- Sc2GaAlO6 (R3): r2SCANh calculated E_gap 5.92 eV
- CuF2, free-standing 2D crystal: PBE+U calculated E_gap 3.60 eV
- Li2CaSiO4 (P3121), +2.4% uniaxial strain along [0001], other dimensions held: HSE06@PBE calculated E_gap 6.55 eV
- thortveitite-type In2Ge2O7 (C2/m, no. 12): revPBE calculated E_gap 1.41 eV [observed: band gap = 4.43 eV]
- antifluorite K2Te, +1.8% [001]/[110] shear strain: GW (G0W0 from PBE) calculated E_gap 3.63 eV
- Cs4HfTiCl12 (R-3m): DFT-PBEsol calculated E_gap 2.36 eV
- VZrHf2O8 (Cmmm, no. 65), (001) in-plane biaxial strain of -1.2%: DFT-HSE06 calculated E_gap 2.75 eV
- Hg3Ca3As2P (P-6, no. 174): DFT-r2SCAN calculated E_gap 0.00 eV
- TaMo2VC4 (R3m, no. 160): DFT-PBE calculated E_gap 0.00 eV
- polar orthorhombic HfO2 (Pca2_1, no. 29), (001) in-plane biaxial strain of -1.5%: DFT-PBE calculated E_gap 4.28 eV [observed: unstrained HfO2 (phase not stated): band gap = 5.6 eV]
- KSrBr3 (P4/mbm): DFT-r2SCAN calculated E_gap 4.51 eV
- SnSiGe2 (P3m1, no. 156), +1.6% biaxial strain parallel to (0001), zero out-of-plane strain: WC calculated E_gap 0.00 eV
- In3GaCdZnO8 (R3m, no. 160): r2SCAN+D3(BJ) calculated E_gap 1.85 eV
- AlGa2InO6 (R3, no. 146), ε_[1-100] = -0.5%, uniaxial: HSE06@PBE calculated E_gap 4.35 eV
- TlCsP2S6 (Imm2, no. 44), (100) in-plane biaxial strain of -1.2%: DFT-PBEsol calculated E_gap 1.63 eV
- 2H-SnS2 (P-3m1, no. 164): LDA (VWN) calculated E_gap 1.00 eV [observed: band gap = 2.2 eV (n-type)]
- SiO2 (Pna2_1, no. 33), ε_[001] = +2.4%, uniaxial: DFT-HSE06 calculated E_gap 7.40 eV [observed: unstrained SiO2 (phase not stated): band gap = 8.95 eV]
- ZrHfN2 (Pmmn, no. 59), (001) in-plane biaxial strain of +2%: SCAN calculated E_gap 0.00 eV
- GaBN2 (P-62m, no. 189): GW (G0W0 from PBE) calculated E_gap 3.56 eV
- Sn5SeTe4 (R-3m, no. 166), (0001) in-plane biaxial strain of -0.5%: DFT-PBEsol calculated E_gap 0.00 eV
- AlB3N4 (C2/m, no. 12), at 4 gigapascals: HSE06@PBE calculated E_gap 3.24 eV
- MoWO6 (Pmm2, no. 25), (001) in-plane biaxial strain of +1.2%: HSE06@PBE calculated E_gap 1.78 eV
- NbVCSi (R3m, no. 160): LAK calculated E_gap 0.00 eV
- Cd2HgS2Se (P3m1), +0.8% biaxial strain in the (0001) plane: DFT-HSE06 calculated E_gap 0.87 eV
- Nb3Ta2N5 (R-3m, no. 166), at 5 gigapascals: DFT-PBE calculated E_gap 0.00 eV
- SnBi2MgO6 (Cm, no. 8), at 5 gigapascals: DFT-HSE06 (remark: doubtful: the step to a band edge, which was taken from another method's bands, may not hold here) calculated E_gap 4.05 eV
- Sn2ZrHfSe8 (C2, no. 5), (010) in-plane biaxial strain of -2%: DFT-PBE calculated E_gap 0.83 eV
- ZrHfSi2N4O2 (P1, no. 1): LDA+U calculated E_gap 2.75 eV
- CaSrCuO3 (Imm2): DFT-PBE calculated E_gap 0.00 eV
- In6PAs5 (P3m1), -1.2% biaxial strain in the (0001) plane: DFT (LDA) calculated E_gap 0.00 eV
- Sn3S4Se2, free-standing 2D crystal, +0.5% in-plane biaxial strain: HSE06@PBE calculated E_gap 1.79 eV
- SiGe (Pmc2_1, no. 26): DFT-PBE calculated E_gap 0.53 eV [observed: Si0.5Ge0.5 (alloy, amorphous): optical gap = 1.43 eV (film, hydrogenated a-Si,Ge:H, about 50 at.% Ge, magnetron sputtered, Tauc plot)]